When In3S2 (space group No. 12) (temperature: 900, bands: hse06, doping: 19) is calculated with Boltzmann transport in two models of scattering (r2SCAN's bands fitted to HSE06's, with spin-orbit coupling), the dual-sign Seebeck coefficient at 900 K is -2 μV/K.

We ran HSE06 hybrid DFT on MnS2Zn (space group No. 33) and found that its calculated smallest direct gap is 3.67 eV, its mass density is 3.63 g/cm^3 and its signed distance to the hull of all other phases (positive above) is 7 meV/atom.

We ran DFT (PBEsol) on an Al4Ge3Os8Si6(101) slab (space group No. 9) (remark: may be polar) and found that its surface energy is 2.38 J/m^2.

We ran Boltzmann equation in PET-MAD, on a structure that the potential relaxed and DFT didn't on BaCu2O4 (space group No. 69) (temperature: 300) and found that its average phonon thermal conductivity at 300 K from Boltzmann transport with an ML potential is 11.57 W/m·K, its largest eigenvalue of the κ_l tensor at 300 K (MLIP + BTE) is 26.13 W/m·K, its LTC in the most thermally resistive direction at 300 K from the phonon Boltzmann equation with MLIP force constants is 3.80 W/m·K, its ratio of κ_L along the most conductive direction to that along the least conductive at 300 K (Boltzmann transport, ML interatomic potential) is 6.88, its average isotopically pure lattice thermal conductivity at 300 K (BTE, machine-learning potential) is 11.73 W/m·K and its mean relative phonon linewidth at 300 K (BTE, machine-learning potential) is 1.60 %.

When Ir2RhSn3 (space group No. 26) is calculated with r2SCAN meta-GGA, the modulus of elasticity in shear is 77 GPa and the modulus of elasticity is 201 GPa.

When AgAlBe2O4 (space group No. 164) (temperature: 300) is calculated with Boltzmann equation in PET-MAD, on a structure that the potential relaxed and DFT didn't, the proportion of lattice thermal conductivity due to interband phonon tunnelling at 300 K (Boltzmann transport, machine-learned interatomic potential) is 1.00 %, the relative contribution of four-phonon processes to the scattering of heat-carrying modes at 300 K, from the Boltzmann transport equation with a machine-learned potential is 5.0 %, the cutoff MFP giving half of the total lattice thermal conductivity at 300 K by the BTE with a machine-learned force field is 42.2 nm, the phonon thermal conductivity along a at 300 K from the BTE with MLIP force constants is 87.11 W/m·K, the κ_lat along the b axis at 300 K from the phonon Boltzmann equation with a machine-learned potential is 87.11 W/m·K and the lattice contribution to the c-axis thermal conductivity at 300 K from Boltzmann transport theory with a machine learning potential (MLP) is 22.31 W/m·K.

We ran r2SCAN meta-GGA on LaScTe2 (space group No. 166) and found that its mass density is 6.16 g/cm^3, its signed distance to the hull of all other phases (positive above) is 53 meV/atom, its energy of cohesion is 4.66 eV atom⁻¹ and its density of states at the Fermi level is 0.70 per eV per atom.

When In3Li3Ni4PbTiZr3 (space group No. 8) is calculated with HSE06 hybrid DFT, the calculated smallest direct gap is 0.67 eV, the mass density is 7.76 g/cm^3 and the signed distance to the hull of all other phases (positive above) is 45 meV/atom.

When In2Zr (space group No. 141) is calculated with r2SCAN meta-GGA, the logarithmic average phonon frequency ω_log in r2SCAN is 13.9 meV and the r2SCAN-calculated λ × mean-squared phonon energy is 59 meV².

We ran r2SCAN meta-GGA on the (20-21) surface of Cu6AlSi (space group P-6m2) and found that its surface energy is 1.48 J/m^2.

When B8Ta3V (space group No. 191) is calculated with r2SCAN meta-GGA, the formation energy per atom is -0.70 eV atom⁻¹.

When MgZnS2 (space group I-42d) is calculated with r2SCAN meta-GGA, the magnetic moment per atom is 0.00 Bohr magnetons per atom.